When the neutral point defect V(W) in WTiMo2Te8 in P-6m2 (48-atom cell, from the pure elements) is calculated with r²SCAN+rVV10, the E_f is 2.64 eV. When the neutral point defect C(i) in Zr5N5O2 in C2/m (36-atom cell, from the pure elements) is calculated with DFT-r2SCAN, the E_f is 2.75 eV. We ran DFT-HSE06 on the neutral point defect Rh(i) in Y3IrRhPtZn3 in P3 (27-atom cell, from the pure elements) (remark: doubtful: it includes the strain energy of another functional's geometry) and found that its E_f is 1.14 eV. When the neutral point defect Zn(Cd) in CdSnZnO3 in P2_1/m (24-atom cell, from the pure elements) is calculated with HSE06+D3(BJ) (remark: doubtful: it includes the strain energy of another functional's geometry), the E_f is 0.06 eV. When the neutral point defect V(O) (site 2 of 4) in silicon pyrophosphate in P2_1/c (40-atom cell, from the pure elements) is calculated with PBEsol+D3(BJ) (remark: doubtful: it includes the strain energy of another functional's geometry), the E_f is 4.50 eV. When the neutral point defect Hg(i) in HgZn2SeTe2 in P1 (24-atom cell, from the pure elements) is calculated with vdW-DF3-opt1 (remark: doubtful: it includes the strain energy of another functional's geometry), the E_f is 1.65 eV. We ran OFR2 on a neutral Si-on-Ge antisite in SnGe4SiN8 in F-43m (28-atom cell, from the pure elements) (remark: doubtful: it includes the strain energy of another functional's geometry) and found that its E_f is -2.16 eV. We ran DFT-r2SCAN on the neutral point defect V(P) (next to 1 Ga and 3 In) in InGa3P2As2 in P3m1 (32-atom cell, from the pure elements) and found that its E_f is 2.54 eV. We ran PET-OMAD-S (machine-learned potential) on a neutral S interstitial in TaMo3SSe7 in P3m1 (36-atom cell, from the pure elements) (remark: doubtful: it includes the strain energy of another functional's geometry) and found that its E_f is 1.15 eV. We ran DFT-HSE06 on the neutral point defect V(Ga) (11-fold site) in Rh3Ga4 in R-3m (28-atom cell, Rh-rich) (remark: doubtful: it includes the strain energy of another functional's geometry) and found that its E_f is 1.01 eV. When the neutral point defect Ti(In) in Ti3Rh2In3 in P-62m (24-atom cell, from the pure elements) is calculated with DFT-HSE06 (remark: doubtful: it includes the strain energy of another functional's geometry), the E_f is 0.97 eV. We ran DFT-r2SCAN on the neutral point defect La(i) in La3CuO6 in Cmc2_1 (40-atom cell, from the pure elements) and found that its E_f is -5.71 eV. We ran r²SCAN+D4 on a neutral N vacancy (site 1 of 8) in In2Ga3Al3N8 in Cm (32-atom cell, from the pure elements) and found that its E_f is 4.32 eV. We ran MACE-MPA-0+D3(BJ) (machine-learned potential) on the neutral point defect V(S) (site 2 of 8) in MgHg4Zn3S8 in P3m1 (48-atom cell, from the pure elements) and found that its E_f is 2.72 eV. When the neutral point defect V(Ti) in C49 titanium disilicide (30-atom cell, Ti-rich) is calculated with DFT-PBEsol, the E_f is 3.00 eV. We ran DFT-r2SCAN on the neutral point defect P(Zn) in Pd5ZnP in P4/mmm (28-atom cell, from the pure elements) and found that its E_f is 0.45 eV. We ran DFT-r2SCAN on the neutral point defect V(Ta) in Ta2Rh3Ni3 in Pmmm (32-atom cell, from the pure elements) (remark: doubtful: it includes the strain energy of another functional's geometry) and found that its E_f is 3.47 eV. When the neutral point defect Li(i) in SrBi2O6 in P6_3/mcm (36-atom cell, from the pure elements) is calculated with MS0 (remark: doubtful: it includes the strain energy of another functional's geometry), the E_f is -2.57 eV. We ran DFT-r2SCAN on the neutral point defect V(O) (4-fold site) in calcium titanate in Imma (40-atom cell, from the pure elements) and found that its E_f is 5.98 eV. When the neutral point defect Hf(Sn) in HfSnSi2O8 in Cmmm (48-atom cell, from the pure elements) is calculated with DFT-PBEsol (remark: doubtful), the E_f is -5.21 eV. When the neutral point defect Ti(W) in TiWB2 in Pmc2_1 (32-atom cell, from the pure elements) is calculated with DFT-r2SCAN, the E_f is -0.71 eV. We ran OFR2 on the neutral point defect V(Ga) (site 4 of 5) in SrAg3Ga9 in P-1 (26-atom cell, from the pure elements) (remark: doubtful: it includes the strain energy of another functional's geometry) and found that its E_f is -0.18 eV. When the neutral point defect V(Cl) (site 1 of 3) in titanium trichloride in C2/c (32-atom cell, Ti-rich) is calculated with SevenNet-l3i5+D3(BJ) (machine-learned potential), the E_f is 0.74 eV. When the neutral point defect V(S) (site 5 of 6) in Hg2Zn5S6Te in R3m (42-atom cell, from the pure elements) is calculated with DFT-r2SCAN, the E_f is 4.12 eV. We ran DFT-PBEsol on a neutral In-on-Au antisite (site 2 of 6) in Au12AgIn3 in Amm2 (32-atom cell, from the pure elements) and found that its E_f is -0.10 eV. We ran r²SCAN+SOC on the neutral point defect V(N) (6-fold site) in Mg3TiTa3N8 in R-3m (30-atom cell, from the pure elements) and found that its E_f is 3.91 eV. We ran PET-OMat-S (machine-learned potential) on the neutral point defect Au(i) in YAu2Si2 in I4/mmm (25-atom cell, from the pure elements) and found that its E_f is 2.07 eV. We ran SevenNet-0 (machine-learned potential) on the neutral point defect V(W) (site 1 of 4) in ordered TaW4.5Mo0.5 in I4/mmm (24-atom cell, from the pure elements) and found that its E_f is 2.29 eV. When a neutral Pb vacancy (next to 2 Se and 4 Te) in Pb4SeTe3 in Cmmm (32-atom cell, from the pure elements) is calculated with DFT-HSE06 (remark: doubtful: it includes the strain energy of another functional's geometry), the E_f is 2.55 eV. When the neutral point defect v(Hf) (site 2 of 2) in Hf4VC5 in R-3m (30-atom cell, from the pure elements) is calculated with MACE-MPA-0 (machine-learned potential), the E_f is 7.16 eV. We ran HSE06+D3(BJ) on the neutral point defect V(Ga) (site 8 of 8) in Ga8Te3Se3S2 in Cm (32-atom cell, from the pure elements) (remark: doubtful: it includes the strain energy of another functional's geometry) and found that its E_f is 2.93 eV. We ran DFT-r2SCAN on the neutral point defect Pt(Pd) (5-fold site) in Ca2PtPd3Al4 in P-4m2 (30-atom cell, from the pure elements) and found that its E_f is -0.92 eV.